DFT results

DFT-PBEsol gives tetragonal pentavanadium trisilicide(101) (4.2 Å thick film) a density of states N(E) averaged over approximately E_F ± 0.2 eV of 0.941 states/eV per atom.
DFT-r2SCAN gives CsKMg2As2 (space group P4mm) a bulk modulus B of 21 GPa.
DFT-r2SCAN gives neutral interstitial N in Nb3Mo3CoAl (space group R3) (supercell size: 32 atoms) a density of states N(E) averaged over approximately E_F ± 0.4 eV of 0.783 states/eV per atom, a spin polarisation of the electronic states near the Fermi level of 3.91 %, a total spin magnetic moment of the cell of 7.74 Bohr magnetons and a maximum spin magnetic moment on a single atom of 1.694 Bohr magnetons.
DFT-r2SCAN gives Ti2NbSn(001) (space group Cmcm) (4.7 Å thick film) (remark: doubtful: the cells may differ in a second way, such as a distortion that only some of them made, so their differences needn't come from the stated change) a surface energy σ of 1.73 J m-2.
DFT-HSE06 predicts that FePd3Pt (space group Cm) has a magnetic moment per atom of 0.96 μ_B/atom.
TM predicts that the (110) surface of MnCu2Al Heusler alloy (space group Fm-3m) (8.3 Å film) (remark: doubtful: it includes the strain energy of another functional's geometry) has a surface energy σ of 2.00 J m-2.
DFT (LDA) predicts that Sc2Ru3Al(010) (space group Cmmm) (13.1 Å thick film) (remark: doubtful: it includes the strain energy of another functional's geometry) has a surface energy σ of 2.31 J m-2.
DFT-HSE06 gives Hf2Ti2P5 (space group C2/m) a density of states N(E) averaged over approximately E_F ± 0.4 eV of 0.249 states/eV per atom.
DFT-r2SCAN gives Li3TaNb2Co3Al3 (space group Imm2) a bulk modulus B of 158 GPa.
rMS-RPBEl predicts that the (100) surface of PdNi4 (space group C2/m) (3.6 Å film) has a density of states N(E) averaged over approximately E_F ± 0.2 eV of 0.750 states/eV per atom, a spin polarisation of the electronic states near the Fermi level of -60.09 % and a maximum spin magnetic moment on a single atom of 0.983 Bohr magnetons.
DFT-PBEsol predicts that SrAu2SnSe4(010) (space group I222) (11.8 Å thick film) has an ionisation energy of 5.11 eV.
PET-OMat-S (machine-learned potential) predicts that neutral interstitial N in In3GaN4 (space group P-4m2) (relative to the pure elements, supercell of 32 atoms) has an energy of formation of 3.28 eV.